{"formula": "Li₉Al₄", "sg": "C2/m", "case": "(001)-oriented surface, 15.5 Å slab", "xc": "PET-OMat-S (machine-learned potential)", "surface energy [J/m²]": 0.66}
{"formula": "Pb₄SnS₂Te₃", "sg": "R3̄m", "case": "(112̄0)-oriented surface, 8.8 Å slab", "xc": "MACE-MPA-0 (machine-learned potential)", "surface energy [J/m²]": 0.15}
{"formula": "rutile vanadium dioxide", "sg": "P4₂/mnm", "case": "(001)-oriented surface, 7.0 Å slab", "xc": "PBEsol", "surface energy [J/m²]": 1.45}
{"formula": "ZrTiO4", "sg": "P21", "case": "(001) surface, 15.4 Å film", "xc": "vdW-DF-C09", "remark": "doubtful: it includes the strain energy of another functional's geometry", "surface energy [J/m²]": 2.64}